Mg2HfTaN4 [P2/m, monoclinic] by r²SCAN -> number of 5d electrons per hafnium atom in filled states 2.2, barycentre of the filled part of the Hf 5d band referenced to the Fermi energy -5.40 eV, number of 5d electrons per tantalum atom in filled states 2.9, barycentre of the filled part of the Ta 5d band referenced to the Fermi energy -5.18 eV, number of 2p electrons per nitrogen atom in filled states 4.5, barycentre of the filled part of the N 2p band referenced to the Fermi energy -4.91 eV
LiBr·H2O [Pmma] by r²SCAN+rVV10 shifted to the HSE06 gap -> real part of the refractive index for E ∥ a at 589 nm 1.67, b-axis refractive index at 589 nm 1.73, c-axis refractive index at 589 nm 1.75